According to r2SCAN on r2SCAN+rVV10 geometries, an Al atom (bonded to H and 2 C, and to O of the surface) of intact adsorbed AlHMe2 on hydroxyl-terminated α-Al₂O₃(0001) at a bridging OH coverage of 15.3 nm⁻² (coverage 0.73 per nm²) has a Bader charge of Al (ground state) of 2.31 e, a Bader charge of Al (with the core hole, counting its charge) of 2.39 e and an adsorbate's gain of Bader electrons with the core hole (which overstates the charge transfer) of 0.19.
According to r²SCAN, Al interstitial in a-ZnSnO₃ (charge +3, mean over cells' lowest sites) (remark: a learned potential made the glass) has a Bader charge of Al of 2.58 e and a net spin moment of 0 μB.
At the r2SCAN on r2SCAN+rVV10 geometries level, a surface Al atom (bonded to 6 Ru and Al, and to O of the adsorbate; 0.2 Å above the adsorbate-free surface's top heavy atom) beside reacted RuO4 (split into O2Ru (on Al and Ru) and 2 × O (on Al and Ru)) on bare (110) face of RuAl (coverage 1.00 per nm²) (remark: other products may be lower) shows a Bader charge of Al (ground state) of 1.89 e and a Bader charge of Al (with the core hole, counting its charge) of 0.87 e.
According to r²SCAN, a Vac_{As}-Vac_{Al} pair in B3 AlAs (charge -2) (remark: the vacancy's electrons may be shared out unevenly) has a Bader charge of Al (mean over 3 atoms 2.9 Å from the defect's centre) of 1.47 e, a Bader charge of As (mean over 3 atoms 2.9 Å from the defect's centre) of -1.81 e, a Bader charge of As (mean over 6 atoms 4.1 Å from the defect's centre) of -1.95 e and a Bader charge of Al (mean over 6 atoms 4.1 Å from the defect's centre) of 1.96 e.
According to r²SCAN, Al substituting for Ta in amorphous Ta₅₀C₂₅N₂₅ (mean over sites) (remark: a learned potential made the glass) has a Bader charge of Al of 2.14 e, a Bader volume of Al of 5.6 Å³, a magnetic moment of Al of 0.0 μB and a distance from Al to its nearest atom of 1.95 Å.
At the r2SCAN on r2SCAN+rVV10 geometries level, an Al atom (in AlCl2; bonded to 2 Cl, and to Si of the surface) of the adsorbed product of the step Si-H* + AlCl3 → Si-AlCl2* + HCl on 2×1-reconstructed Si(100) slab with both atoms of every dimer singly H-terminated (coverage 0.85 per nm²) (remark: the product may have lower forms) shows a Bader charge of Al (ground state) of 2.12 e, a Bader charge of Al (with the core hole, counting its charge) of 1.34 e and an adsorbate's gain of Bader electrons with the core hole (which overstates the charge transfer) of 1.33.
According to r2SCAN on r2SCAN+rVV10 geometries, an Al atom (bonded to 3 Cl, and to 3 N of the surface) of intact adsorbed AlCl3 on AlN(0001) with 75% NH₂ and 25% NH₃ on the top-layer Al sites (coverage 1.00 per nm²) (remark: the slab has an unscreened polarization field) has a Bader charge of Al (ground state) of 2.44 e, a Bader charge of Al (with the core hole, counting its charge) of 2.60 e and an adsorbate's gain of Bader electrons with the core hole (which overstates the charge transfer) of 0.39.
According to r²SCAN, an Al atom added to borophosphosilicate glass (3 B : 2 P : 14 Si) (charge +3, mean over cells' lowest sites) (remark: the glass is a bond-switching model) has a Bader charge of Al of 2.62 e and a net spin moment of 0 μB.
According to r²SCAN, Al migration by the vacancy mechanism in Ru (P63/mmc) (on Ru's site, paired with a vacancy of Ru) has a Bader charge of Al (at the transition state) of 2.05 e, a magnetic moment of Al (at the transition state) of 0.0 μB, a relaxation volume (at the transition state) of -1.8 Å³ and a shortest Al-Ru distance (at the transition state) of 2.46 Å.
According to r2SCAN on r2SCAN+rVV10 geometries, an Al atom (bonded to 3 C, and to N of the surface) of intact adsorbed AlEt3 on β-Si₃N₄(0001) (6.0 NH₂/nm², 6.0 NH/nm²) (coverage 0.67 per nm²) has a Bader charge of Al (ground state) of 2.29 e, a Bader charge of Al (with the core hole, counting its charge) of 2.35 e and an adsorbate's gain of Bader electrons with the core hole (which overstates the charge transfer) of 0.17.
According to r²SCAN, Al_W at the unstable stacking fault along the 1/2[11̄1] slip path on (110) in cubic W (Im3̄m) has a Bader charge of Al (on the site nearest the fault plane) of 1.58 e, a distance from Al to its nearest atom (on the site nearest the fault plane) of 2.723 Å, a Bader charge of Al (far from the fault) of 1.59 e, a distance from Al to its nearest atom (far from the fault) of 2.768 Å and a relaxation volume (far from the fault) of -1.4 Å³.
At the r2SCAN on r2SCAN+rVV10 geometries level, a surface Al atom (bonded to 6 Ni and 2 Al, and to N of the adsorbate; 0.2 Å above the adsorbate-free surface's top heavy atom) beside intact adsorbed NH3 on bare (110) face of NiAl (coverage 1.08 per nm²) shows a Bader charge of Al (ground state) of 1.77 e and a Bader charge of Al (with the core hole, counting its charge) of 0.34 e.
According to r²SCAN, an Al_{Ti} center in cubic TiN (Fm3̄m) has a Bader charge of Al of 2.54 e, a magnetic moment of Al of 0.0 μB, a relaxation volume of -1.9 Å³ and a shortest Al-N distance of 2.04 Å.
At the r²SCAN level, Al interstitial in a-GeO₂ (charge +1, mean over cells) (remark: a learned potential made the glass) shows a Bader charge of Al (at the start of migration) of 2.59 e, a net spin moment (at the start of migration) of 0 μB, a distance from Al to its nearest atom (at the start of migration) of 1.69 Å and a strain energy of the glass (at the start of migration) of 7.60 eV.
According to r²SCAN, an added Al atom (bonded to 1 O at 1.85 Å and 5 N at 1.95 to 2.28 Å; in the electrode's outer plane) at Al on N's site (in the electrode's outer plane) in a stack of MIM structure with a monoclinic HfO₂(010) dielectric, TiN(001) electrodes and 7.5 × 10¹⁴ cm⁻² of excess O (remark: one small model of the interface; includes a wider rearrangement of the stack; atoms move off their sites) has a Bader charge of Al (ground state) of 2.54 e.